Computed values

Crystal, System, Theory, Remark, Result
"MoF₆ adsorbed on hydroxylated monoclinic HfO₂(-111), with 2.3 terminal OH, 2.3 bridging OH and 2.3 H₂O per nm²", "coverage 0.76 per nm², intact", ωB97M-V//r²SCAN+rVV10, not checked against measurements; a bond of the surface opens, Ead (negative values indicate attraction to the surface) -2.56 eV
Mo(CO)₆ on α-cristobalite SiO₂(101) with 4.9 Si-CH₃/nm², "coverage 0.61 per nm², intact", HSE06-D3//r²SCAN+rVV10, not checked against measurements, Ead (negative values indicate attraction to the surface) -0.42 eV
HF on 1 ML CH₃-capped Si(111) (one CH₃ atop each top Si), "coverage 0.87 per nm², intact", RPBE-D3//r²SCAN+rVV10, not checked against measurements, Ead (negative values indicate attraction to the surface) -0.13 eV
"atomic H adsorbed on GaN(10-10), with one OH on each top Ga and one H on each top N", coverage 1.01 per nm², r²SCAN+rVV10, "not checked against measurements; a self-trapped state could be lower; the gap nearly closes, so it's sensitive to the cell and method", "Ead (negative values indicate attraction to the surface) -0.70 eV; adsorption energy per half H₂ molecule consumed, free H₂ as reference 1.63 eV"
N₂O adsorbed on the bare (0001) facet of Ru, "coverage 0.99 per nm², intact", vdW-DF2, "the same calculation in r2SCAN+rVV10 missed its lab check; at best metastable, as a reacted form is lower in r2SCAN+rVV10", Ead (negative values indicate attraction to the surface) -0.55 eV
AlCl₃/anatase TiO₂(101) adsorption system with a bare substrate, "coverage 0.86 per nm², intact", RPA@PBEsol//r²SCAN+rVV10, "not checked against measurements; counts from the monomer, though the vapour can be largely dimers", Ead (negative values indicate attraction to the surface) -2.42 eV
NH₃ adsorbed on the bare (110) facet of Mo, "coverage 0.89 per nm², intact", r²SCAN+rVV10, this method missed its lab check, Ead (negative values indicate attraction to the surface) -1.22 eV
"H₂O on an unpassivated Si₀.₅Ge₀.₅(100) film surface, buckled dimers, primitive (2×2) reconstruction", "coverage 0.82 per nm², intact", ωB97M-V//r²SCAN+rVV10, the same calculation in r2SCAN+rVV10 missed its lab check; one random arrangement of the alloy, Ead (negative values indicate attraction to the surface) -0.97 eV